Cu2GeTeS2 [Imm2] / DD-r2SCANH with spin-orbit coupling / difference between the lowest direct and fundamental band gaps (E_dir − Eg) in DD-r2SCANH: 0.20 eV